{"formula": "rhombohedral Ge7Si3", "sg": "#160", "case": "(11-20) biaxial strain, ε = +2.4%", "xc": "DFT-r2SCAN", "volume [Å³/atom]": 22.8}